Calculated properties

Compound & Space group & Theory & Result \\
\hline
BaCuGeO & I4/mmm & r²SCAN+rVV10 & B$_{0}$ 83 GPa \\
YAg$_{5}$Te$_{4}$ & C2/c & r²SCAN+rVV10 & enthalpy of formation -0.4 eV/atom \\